Formula, Symmetry, Theory, Result
lanthanum rhenium oxide La2Re2O, Fd-3m, r²SCAN, crystal density 11.37 g/cm3; energy above the convex hull of competing phases 179 meV atom⁻¹; cohesive energy per atom 6.21 eV/atom; N(EF) 0.83 per eV per atom
La2ZnNiO6, P21/c, r2SCAN+U, crystal density 7.18 g/cm3; energy above the convex hull of competing phases 2 meV atom⁻¹